First-principles data

Crystal	Symmetry	System	Theory	Remark	Result
rhombohedral YIr3	R-3m	r2SCAN-relaxed structure	DFT-PBEsol	-	ballistic conductance per unit area across the (0001) plane 0.546 ×10¹⁵ S/m²; ballistic conductance per unit area across the (10-10) plane 0.498 ×10¹⁵ S/m²; ballistic conductance per unit area across the (11-20) plane 0.498 ×10¹⁵ S/m²; ballistic conductance per unit area across the (10-11) plane 0.501 ×10¹⁵ S/m²
monoclinic Ga2O3	C2/m	β-Ga2O3 type, a > c > b, monoclinic angle 104°, pure shear stress on the (100) plane in the [001] direction	HSE06 on r2SCAN geometries	the same calculation in r2SCAN missed its lab check	theoretical strength in shear τth (estimated at the strain of the r²SCAN stress peak) 15.9 GPa
aqueous cleavage of the Si-O bond of Si(CH3)3-OSi(OH)3 (a cluster model of a silylated oxide or low-k film) by HF with acetic acid	-	microsolvated by 3 additional H2O, c(preassociated etchant) = 1 mol/L, associative path	PBE0-D3(BJ)/SMD//B3LYP-D4	this method missed its lab check	ΔG‡ at 25 °C (maximum rise in G from the reactants or any prior minimum) 92.9 kJ/mol; decadic logarithm of the Eyring–Polanyi rate per bond in s⁻¹ at 25 °C with the pre-formed etchant complex at 1 mol dm⁻³ -3.5
diamond cubic Si	-	Re on a lattice site, charge +1, spin 1, about Td symmetry, nucleus: Si with 4 Si at 2.35 to 2.36 Å, 4.54 Å from the atom with the most spin, mean of 12 alike	r2SCAN on HSE06 geometries	the isotropic part lacks core polarization	A_iso(²⁹Si) 1.12 MHz; axial spin-dipolar term b of the ²⁹Si A-tensor (A∥ = a_iso + 2b) -0.25 MHz